4H-SiC (space group P63mc), C_Si-V_Si associate, 4H polytype, charge -1, spin 3/2, on the hexagonal site of Si and the quasi-cubic site of Si, about Cs symmetry, nucleus: C with 3 Si at 1.82 to 1.84 Å, 3.41 Å from the atom with the most spin, mean of 2 alike
functional: r2SCAN on HSE06 geometries
remark: in a test radical the isotropic part was over 25% off the all-electron value
A_iso(¹³C): 54.3 MHz
dipolar part of the ¹³C hyperfine interaction, (A∥ − A_iso)/2: 16.9 MHz